Computed values

compound, system, theory, remark, result
diamond (C), "substitutional magnesium impurity adjacent to a hydrogen interstitial, charge +1, spin 1, about C3v symmetry, nucleus: Mg with 1 H at 1.58 Å and 10 C at 1.82 to 2.59 Å, part of the defect, 1.82 Å from the atom with the most spin", DFT-HSE06, the isotropic part lacks core polarization, isotropic ²⁵Mg hyperfine coupling a 16.7 MHz; axial ²⁵Mg hyperfine coupling b (A∥ = a + 2b) 3.29 MHz
amorphous SiO₂ surface with 4.1 OH groups per nm², "band of the Si-O stretch of OH bonded to Si (mixed with the bend of OH bonded to Si; motion of the slab's own bonds; the highest in wavenumber of 3 such; one mode per cell) at the reacting site before the step O-H* + O-SiMe2(NMe2)* → (O)2SiMe2* + HNMe2 (earlier: SiMe2(NMe2)2 binds at O-H and loses NMe2 as HNMe2), supercell cross-section 1.5 nm²", DFT-PBEsol, "not checked against measurements; one small patch, and a learned potential made the glass; rough, from few k-points", "infrared intensity (per cell, summed over both in-plane directions) 7.3 km/mol"
amorphous In-Ga oxide (In:Ga = 1:2), "In atom (with a share of the trapped electrons; neighbours O at 2.13, 2.24, 2.25 and 2.31 Å; nearest metal Ga at 2.78 Å; 2.2 Å from the defect) at an O vacancy (charge 0; the missing O was bonded to 3 Ga; nearest metals Ga at 1.5 Å, In at 2.2 Å, Ga at 2.8 Å, Ga at 2.9 Å and Ga at 3.4 Å)", HSE06 on r²SCAN geometries, "such values missed their lab check, which had only other elements; a learned potential made the glass", quadrupole coupling C_Q of ¹¹⁵In -213 MHz; field-gradient asymmetry η 0.66
uncovered (111) face of rhodium, "band of the C-H stretch of CH bonded to two C and Rh (the lower in wavenumber of 2 such; one mode per cell) at the reacting site before the step C5H5* + H* → CpH (earlier: CpH dissociates at a bond to H), supercell cross-section 1.0 nm²", rev-vdW-DF2, -, mean length of the stretching bonds 1.097 Å
P6_3mc GaN with a substitutional F_N concentration of 6.1×10²⁰ cm⁻³ (1.39% of N sites), "periodic array of neutral dopants, undoped r2SCAN lattice, site symmetry m, no SOC", DFT-r2SCAN, "not checked against measurements; another form is close in energy, and other methods may prefer it; the conduction band edge is ill-defined", shift on doping of the lowest level into which the conduction band edge splits -1.230 eV; spectral weight of the lowest level into which the conduction band edge splits 17 %; shift on doping of the second-lowest level into which the conduction band edge splits 0.185 eV; spectral weight of the second-lowest level into which the conduction band edge splits 81 %
pristine C54 TiSi₂(001), "O atom (bonded to Si and Ti of the surface) of reacted SO2 (split into 2 × O (on Si and Ti) and S (on Si and Ti)), areal coverage of 0.64 per square nanometer", RPBE ΔSCF on r²SCAN+rVV10 geometries, "its lab check passed, but had no case like this; the thin slab distorts; the surface is metastable, as it has a lower form; other products may be lower", "core-level O 1s binding energy (from the Fermi level, calibrated to one measured line) 529.90 eV"
a regular As-As bond with added S near the interface of Al2O3 on As-terminated In0.5Ga0.5As(001), "1.2 Å into the In0.5Ga0.5As from interface 1, the upper As-terminated (001) face of In0.5Ga0.5As against Al2O3", DFT-r2SCAN, one site in one model; the passivant doesn't stay bonded at the defect; includes a wider rearrangement of the stack; not checked against measurements, "passivation reaction energy (negative if exothermic) exchanging atoms with orthorhombic S8 (Fermi level at mid-gap of In0.5Ga0.5As) -0.68 eV; passivation reaction energy (negative if exothermic) from H2S, releasing H2 (Fermi level at mid-gap of In0.5Ga0.5As) -0.40 eV"
bare α-Al2O3(1-102), "ordered monolayer of the carboxylic acid C13H26O2 (R-COOH → RCOO* + H*, R = dodecyl, H* on a surface anion), 4.11 molecules per nm², 1 per cell", BEEF-vdW on rev-vdW-DF2 geometries, this kind of calculation missed its lab check; such changes were mostly too negative, "change in work function on coating (the step in the vacuum level, with no band bending) -1.34 eV"